Relaxed structures from a DFT study of W on Ga's site in GaAs (F-43m)

They can include metastable forms and reference structures, such as a clean host or a free molecule. Learned potentials proposed many of the starting structures, and made any amorphous part.

A periodic cell (As128Ga127W, net moment 1 μB), relaxed in r2SCAN:
256
Lattice="-11.3357 11.3357 11.3357 11.3357 -11.3357 11.3357 11.3357 11.3357 -11.3357" pbc="T T T"
Ga 11.337 8.494 -8.488
Ga 8.494 11.336 -8.488
As 7.083 7.084 -7.084
As 12.753 7.079 -7.072
As 9.916 9.916 -7.076
As 7.08 12.754 -7.073
Ga 5.666 5.668 -5.668
Ga 11.332 5.663 -5.66
Ga 8.499 8.5 -5.664
Ga 5.663 11.333 -5.661
As 4.249 7.084 -4.25
As 12.752 4.248 -4.247
As 7.082 4.25 -4.25
As 9.916 7.083 -4.247
As 7.082 9.917 -4.247
As 4.248 12.753 -4.247
Ga 11.334 2.832 -2.831
Ga 17.001 2.834 -2.835
Ga 8.499 5.666 -2.832
Ga 14.168 5.667 -2.831
Ga 5.665 8.501 -2.832
Ga 11.334 8.501 -2.832
Ga 2.831 11.335 -2.832
Ga 8.5 11.335 -2.832
Ga 5.666 14.169 -2.832
As 1.412 1.413 -1.405
As 7.082 1.416 -1.417
As 12.752 1.416 -1.416
As 9.917 4.249 -1.416
As 4.248 4.25 -1.419
As 15.585 4.25 -1.416
As 7.082 7.083 -1.416
As 12.751 7.084 -1.416
As 4.248 9.918 -1.416
As 9.917 9.918 -1.416
As 1.415 12.753 -1.416
As 7.083 12.752 -1.416
As 4.249 15.586 -1.416
W -0.001 0 0
Ga 5.666 0 0
Ga 11.334 0 0
Ga 17.003 0 0
Ga 2.843 2.845 0.019
Ga 8.499 2.833 0
Ga 14.17 2.833 0.001
Ga -0.001 5.668 0
Ga 5.665 5.667 0.002
Ga 11.334 5.666 0
Ga 2.832 8.501 0
Ga 8.5 8.501 0.001
Ga -0.001 11.336 0
Ga 5.665 11.336 0
Ga 2.832 14.17 0.001
Ga -0.001 17.004 0
As 7.082 -1.416 1.418
As 12.752 -1.416 1.416
As 18.416 -1.415 1.423
As 4.253 1.415 1.423
As 9.916 1.416 1.416
As 15.587 1.416 1.418
As 12.752 4.249 1.417
As 1.414 4.255 1.423
As 7.084 4.25 1.417
As -1.417 7.084 1.418
As 4.249 7.085 1.417
As 9.918 7.084 1.417
As 1.415 9.918 1.417
As 7.083 9.919 1.417
As -1.417 12.753 1.417
As 4.248 12.753 1.417
As 1.415 15.587 1.418
As -1.416 18.416 1.423
Ga 5.665 -2.831 2.837
Ga 11.334 -2.832 2.832
Ga 17.001 -2.834 2.836
Ga 2.84 0 2.848
Ga 8.5 0 2.835
Ga 14.169 0 2.835
Ga -0.003 2.842 2.848
Ga 5.668 2.834 2.836
Ga 11.335 2.832 2.832
Ga 17.004 2.831 2.837
Ga -2.832 5.668 2.837
Ga 2.833 5.67 2.837
Ga 8.501 5.667 2.832
Ga 14.17 5.666 2.833
Ga -0.001 8.501 2.835
Ga 5.666 8.502 2.833
Ga 11.335 8.501 2.833
Ga -2.833 11.335 2.833
Ga 2.831 11.336 2.833
Ga 8.5 11.336 2.833
Ga -0.002 14.17 2.835
Ga 5.665 14.171 2.833
Ga -2.836 17.001 2.837
Ga 2.829 17.004 2.837
As 12.752 -4.248 4.248
As 9.917 4.248 4.248
As 7.082 7.083 4.248
As 12.753 7.083 4.248
As 4.248 9.919 4.248
As 9.918 9.919 4.248
As -4.25 12.753 4.248
As 7.082 12.754 4.248
As 7.082 -4.25 4.251
As 4.254 -1.418 4.263
As 9.918 -1.416 4.251
As 15.585 -1.417 4.254
As 1.417 1.42 4.259
As 7.084 1.417 4.254
As 12.751 1.416 4.251
As -1.42 4.257 4.264
As 4.25 4.251 4.252
As 15.587 4.25 4.251
As -4.252 7.084 4.251
As 1.416 7.086 4.254
As -1.418 9.919 4.251
As 1.415 12.752 4.251
As -1.419 15.585 4.254
As 4.249 15.587 4.251
Ga 5.666 -5.668 5.668
Ga 11.332 -5.663 5.661
Ga 2.833 -2.835 5.676
Ga 8.5 -2.833 5.667
Ga 14.167 -2.834 5.669
Ga -0.001 0 5.671
Ga 5.67 0.002 5.675
Ga 11.334 0 5.668
Ga -2.836 2.835 5.676
Ga 2.834 2.836 5.671
Ga 8.502 2.834 5.669
Ga 14.169 2.833 5.667
Ga -5.669 5.668 5.668
Ga 0.001 5.672 5.675
Ga 5.667 5.668 5.668
Ga 11.337 5.663 5.661
Ga -2.834 8.501 5.667
Ga 2.833 8.503 5.67
Ga 8.5 8.501 5.661
Ga -0.001 11.336 5.669
Ga 5.663 11.338 5.662
Ga -2.836 14.168 5.67
Ga 2.832 14.17 5.668
As 7.083 -7.084 7.085
As 4.251 -4.253 7.089
As 9.917 -4.25 7.083
As 1.415 -1.417 7.089
As 7.086 -1.417 7.088
As 12.751 -1.417 7.086
As -1.418 1.417 7.089
As 4.251 1.419 7.089
As 9.918 1.417 7.086
As 12.752 4.25 7.083
As -4.254 4.253 7.089
As 1.418 4.253 7.089
As 7.084 4.252 7.085
As -7.086 7.084 7.085
As -1.418 7.088 7.089
As 4.251 7.086 7.086
As 9.916 7.079 7.073
As -4.251 9.918 7.083
As 1.416 9.919 7.086
As 7.08 9.917 7.074
As -1.418 12.752 7.086
As 4.249 12.753 7.083
Ga 8.5 -5.666 8.5
Ga 14.165 -5.668 8.5
Ga 5.667 -2.834 8.504
Ga 11.334 -2.834 8.501
Ga 2.833 0 8.504
Ga 8.503 0 8.504
Ga -0.001 2.835 8.504
Ga 5.669 2.835 8.504
Ga 11.335 2.834 8.501
Ga -2.835 5.668 8.504
Ga 2.834 5.67 8.504
Ga 8.504 5.668 8.5
Ga 14.169 5.666 8.5
Ga -5.667 8.501 8.5
Ga -0.001 8.504 8.504
Ga 5.668 8.505 8.5
Ga 11.332 8.494 8.489
Ga -2.836 11.335 8.501
Ga 2.834 11.336 8.501
Ga 8.494 11.336 8.489
Ga -5.67 14.166 8.5
As 9.92 -7.08 9.913
As 7.085 -4.25 9.919
As 12.75 -4.251 9.918
As 4.25 -1.417 9.92
As 9.918 -1.418 9.92
As 1.416 1.418 9.92
As 7.085 1.417 9.92
As -1.418 4.252 9.92
As 4.251 4.252 9.92
As 9.919 4.251 9.918
As -4.252 7.086 9.92
As 1.416 7.086 9.92
As 7.085 7.085 9.916
As 12.749 7.08 9.913
As -7.082 9.92 9.914
As -1.419 9.92 9.92
As 4.251 9.92 9.918
As 9.922 9.923 9.931
As 7.08 12.751 9.914
Ga 8.49 -8.49 11.318
Ga 5.668 -5.669 11.334
Ga 2.834 -2.835 11.336
Ga 8.502 -2.835 11.337
Ga -0.001 0 11.336
Ga 5.668 0 11.336
Ga -2.836 2.835 11.336
Ga 2.834 2.835 11.337
Ga 8.502 2.835 11.335
Ga -5.67 5.669 11.334
Ga -0.001 5.669 11.336
Ga 5.668 5.669 11.338
Ga -8.493 8.49 11.318
Ga -2.836 8.503 11.337
Ga 2.834 8.503 11.335
Ga 8.49 8.49 11.354
As 9.922 -9.923 12.741
As -9.924 9.923 12.741
As 7.085 -7.085 12.756
As 4.251 -4.252 12.752
As 1.416 -1.418 12.752
As 7.085 -1.417 12.752
As -1.419 1.418 12.752
As 4.25 1.417 12.752
As -4.254 4.252 12.752
As 1.416 4.252 12.752
As 7.085 4.25 12.753
As -7.087 7.085 12.756
As -1.418 7.086 12.752
As 4.25 7.086 12.753
Ga 5.669 -2.835 14.168
Ga 2.833 0 14.169
Ga -0.002 2.835 14.169
Ga 5.667 2.833 14.168
Ga -2.836 5.67 14.168
Ga 2.832 5.668 14.168
As 4.251 -1.419 15.584
As 1.415 1.417 15.584
As -1.42 4.253 15.584
As 4.251 4.253 15.584
Ga 2.834 -2.836 17.001
Ga -0.001 0 17.002
Ga 5.67 -0.002 16.998
Ga -2.837 2.836 17.001
Ga 2.833 2.835 16.996
As 1.417 -1.42 18.413
As -1.42 1.42 18.413
As 4.254 1.418 18.409
As 1.417 4.257 18.408
Ga 2.84 0 19.825
Ga 0.001 2.842 19.825

A periodic cell (As128Ga127W, charge -1), relaxed in r2SCAN:
256
Lattice="-11.3357 11.3357 11.3357 11.3357 -11.3357 11.3357 11.3357 11.3357 -11.3357" pbc="T T T"
Ga 11.348 8.501 -8.501
Ga 8.501 11.348 -8.501
As 7.086 7.087 -7.086
As 12.753 7.077 -7.076
As 9.916 9.917 -7.085
As 7.076 12.753 -7.076
Ga 5.67 5.671 -5.671
Ga 11.337 5.664 -5.663
Ga 8.506 8.506 -5.672
Ga 5.663 11.338 -5.663
As 7.086 4.252 -4.252
As 4.252 7.087 -4.252
As 9.918 7.085 -4.251
As 7.084 9.918 -4.251
As 12.752 4.247 -4.247
As 4.246 12.753 -4.247
Ga 5.667 2.836 -2.836
Ga 11.336 2.831 -2.831
Ga 17.008 2.829 -2.829
Ga 2.836 5.668 -2.836
Ga 8.503 5.669 -2.835
Ga 14.17 5.667 -2.832
Ga 5.668 8.504 -2.834
Ga 11.336 8.502 -2.837
Ga 2.83 11.336 -2.831
Ga 8.502 11.337 -2.837
Ga 5.666 14.171 -2.832
Ga 2.829 17.008 -2.829
As 1.398 1.399 -1.398
As 7.081 1.417 -1.416
As 12.754 1.415 -1.415
As 18.421 1.419 -1.418
As 9.918 4.25 -1.416
As 4.258 4.259 -1.417
As 15.586 4.251 -1.417
As 1.416 7.082 -1.416
As 7.088 7.089 -1.417
As 12.751 7.086 -1.417
As 4.249 9.918 -1.416
As 9.92 9.92 -1.418
As 1.415 12.755 -1.415
As 7.085 12.752 -1.417
As 4.25 15.587 -1.417
As 1.418 18.421 -1.418
W -0.001 0 0
Ga 5.657 0 0
Ga 11.335 0 0
Ga 17.013 0 0
Ga 2.834 2.835 -0.012
Ga 8.498 2.833 -0.001
Ga 14.172 2.833 0.002
Ga -0.001 5.658 0
Ga 5.671 5.672 -0.002
Ga 11.335 5.668 0
Ga 2.833 8.498 -0.001
Ga 8.504 8.505 0
Ga -0.001 11.336 0
Ga 5.667 11.336 0
Ga 2.833 14.173 0.002
Ga -0.001 17.013 0
As 1.398 -1.399 1.399
As 7.081 -1.417 1.417
As 12.754 -1.415 1.416
As 18.421 -1.419 1.419
As -1.399 1.399 1.399
As 4.249 1.419 1.419
As 9.916 1.415 1.416
As 15.589 1.417 1.417
As 1.418 4.25 1.419
As 12.752 4.25 1.417
As 7.084 4.251 1.418
As -1.417 7.082 1.417
As 4.25 7.084 1.418
As 9.919 7.086 1.418
As 1.415 9.917 1.416
As 7.085 9.919 1.418
As -1.416 12.754 1.416
As 4.249 12.753 1.417
As 1.416 15.59 1.417
As -1.419 18.421 1.419
Ga 5.667 -2.836 2.837
Ga 11.336 -2.831 2.831
Ga 17.008 -2.829 2.83
Ga 2.834 -0.013 2.835
Ga 8.498 -0.001 2.834
Ga 14.172 0.001 2.834
Ga -0.013 2.835 2.835
Ga 5.662 2.829 2.83
Ga 11.334 2.831 2.831
Ga 17.003 2.836 2.837
Ga -2.837 5.668 2.837
Ga 2.829 5.663 2.83
Ga 8.5 5.667 2.833
Ga 14.167 5.669 2.835
Ga -0.002 8.498 2.834
Ga 5.666 8.501 2.833
Ga 11.334 8.502 2.838
Ga -2.832 11.336 2.831
Ga 2.83 11.335 2.831
Ga 8.502 11.334 2.838
Ga 0.001 14.173 2.834
Ga 5.668 14.168 2.835
Ga -2.83 17.008 2.83
Ga 2.836 17.004 2.837
As 12.752 -4.247 4.247
As 4.248 4.249 4.249
As 9.918 4.247 4.247
As 7.083 7.083 4.249
As 4.246 9.919 4.247
As -4.248 12.753 4.247
As 7.086 -4.252 4.253
As 4.258 -1.418 4.259
As 9.918 -1.416 4.25
As 15.586 -1.417 4.252
As 1.418 1.419 4.25
As 7.084 1.417 4.252
As 12.752 1.416 4.25
As -1.418 4.259 4.259
As 15.584 4.252 4.253
As -4.253 7.087 4.253
As 1.417 7.084 4.252
As 12.752 7.085 4.252
As -1.417 9.918 4.25
As 9.918 9.919 4.255
As 1.416 12.753 4.25
As 7.084 12.753 4.252
As -1.418 15.587 4.251
As 4.252 15.585 4.253
Ga 5.67 -5.671 5.671
Ga 11.337 -5.664 5.664
Ga 2.836 -2.836 5.668
Ga 8.503 -2.835 5.669
Ga 14.17 -2.832 5.667
Ga -0.001 0 5.658
Ga 5.671 -0.002 5.672
Ga 11.335 0 5.668
Ga -2.837 2.836 5.668
Ga 2.829 2.829 5.663
Ga 8.5 2.832 5.667
Ga 14.167 2.835 5.669
Ga -5.672 5.671 5.671
Ga -0.003 5.672 5.672
Ga 5.664 5.665 5.665
Ga 11.333 5.664 5.664
Ga -2.836 8.504 5.669
Ga 2.832 8.501 5.667
Ga 8.499 8.499 5.669
Ga -5.664 11.338 5.664
Ga -0.001 11.336 5.668
Ga 5.663 11.333 5.664
Ga -2.833 14.171 5.667
Ga 2.834 14.168 5.669
As 7.086 -7.087 7.087
As 12.753 -7.077 7.077
As 4.252 -4.252 7.087
As 9.918 -4.251 7.085
As 1.416 -1.417 7.082
As 7.088 -1.417 7.089
As 12.751 -1.417 7.086
As -1.417 1.417 7.082
As 4.25 1.417 7.085
As 9.919 1.417 7.086
As 7.083 4.249 7.084
As -4.253 4.252 7.087
As 1.417 4.251 7.085
As 12.752 4.251 7.085
As -7.087 7.087 7.087
As -1.418 7.089 7.089
As 4.248 7.083 7.084
As 9.917 7.077 7.077
As -4.252 9.918 7.085
As 1.417 9.919 7.086
As 7.076 9.918 7.077
As -7.077 12.753 7.077
As -1.418 12.752 7.086
As 4.251 12.753 7.085
Ga 11.348 -8.501 8.501
Ga 8.506 -5.673 8.507
Ga 5.668 -2.835 8.504
Ga 11.336 -2.837 8.503
Ga 2.833 -0.001 8.499
Ga 8.504 -0.001 8.505
Ga -0.002 2.833 8.499
Ga 5.666 2.832 8.501
Ga 11.334 2.837 8.503
Ga -2.836 5.669 8.504
Ga 2.832 5.667 8.501
Ga 8.499 5.668 8.5
Ga -5.673 8.506 8.507
Ga -0.001 8.505 8.505
Ga 5.667 8.499 8.5
Ga 11.322 8.501 8.501
Ga -8.502 11.348 8.501
Ga -2.838 11.337 8.503
Ga 2.837 11.334 8.503
Ga 8.5 11.323 8.501
As 9.916 -7.086 9.917
As 7.084 -4.251 9.919
As 4.249 -1.416 9.919
As 9.92 -1.419 9.921
As 1.415 1.415 9.917
As 7.085 1.417 9.92
As -1.417 4.25 9.919
As 4.246 4.247 9.919
As 9.918 4.254 9.919
As -4.252 7.085 9.919
As 1.417 7.086 9.92
As 7.076 7.077 9.918
As -7.086 9.917 9.917
As -1.419 9.92 9.921
As 4.253 9.919 9.919
As 9.936 9.937 9.937
Ga 8.501 -8.501 11.349
Ga 5.663 -5.664 11.338
Ga 2.83 -2.831 11.337
Ga 8.502 -2.837 11.337
Ga -0.001 0 11.336
Ga 5.667 0 11.336
Ga -2.832 2.831 11.337
Ga 2.83 2.831 11.335
Ga 8.502 2.837 11.335
Ga -5.664 5.664 11.338
Ga -0.001 5.668 11.336
Ga 5.663 5.664 11.334
Ga -8.502 8.501 11.349
Ga -2.838 8.502 11.337
Ga 2.837 8.502 11.335
Ga 8.5 8.501 11.323
As 7.076 -7.077 12.754
As 4.246 -4.247 12.753
As 1.415 -1.415 12.755
As 7.085 -1.417 12.752
As -1.416 1.415 12.755
As 4.249 1.416 12.753
As -4.248 4.247 12.753
As 1.416 4.25 12.753
As 7.084 4.251 12.753
As -7.077 7.077 12.754
As -1.418 7.086 12.752
As 4.251 7.085 12.753
Ga 5.666 -2.832 14.171
Ga 2.833 0.001 14.173
Ga 0.001 2.833 14.173
Ga 5.668 2.835 14.168
Ga -2.833 5.667 14.171
Ga 2.834 5.669 14.168
As 4.25 -1.417 15.587
As 1.416 1.417 15.59
As -1.418 4.251 15.587
As 4.252 4.252 15.585
Ga 2.829 -2.829 17.009
Ga -0.001 0 17.014
Ga -2.83 2.829 17.009
Ga 2.836 2.836 17.004
As 1.418 -1.419 18.422
As -1.419 1.419 18.422
